Calculated properties

SrGe2O5 (P-1, triclinic) was studied in r2SCAN meta-GGA, where its gap slope with pressure equals 68.7 meV/GPa, its calculated gap slope with log volume equals -7.42 eV, its calculated least direct gap slope with log volume equals -6.96 eV and its hydrostatic bulk modulus equals 108 GPa.
Within r2SCAN meta-GGA, AcPtAl2Ge (I4mm, tetragonal) is found to have a permittivity at 633 nm (ε1) of 5.1 and a permittivity at 633 nm (ε2) of 22.
Sc4SiCBi (Cmcm) was studied in r2SCAN meta-GGA, where its permittivity at 633 nm (ε1) equals 9.5 and its permittivity at 633 nm (ε2) equals 15.
Within HSE06 hybrid DFT, Ca3Rh2Pt2Ge4 (Immm, orthorhombic) is found to have a calculated band gap of 0.0 eV.